Simulation summary

Formula, Symmetry, System, Functional, Remark, "Near-Fermi-level density of states (DOS, window half-width ≈ 0.2 eV) [states/eV per atom]"
Ba2NiP2, I4/mmm, under 3 GPa, SCAN+rVV10, "doubtful: the average over energy may be far from the value at the Fermi level itself, and can even change the other way", 0.328
Nb5Te4, I4/m, -, SOGGA11, -, 0.623
Hf4AuIn3, I4/mmm, -, BEEF-vdW, -, 0.763
NiPt4Al5, P3m1, -, mBEEF, -, 0.396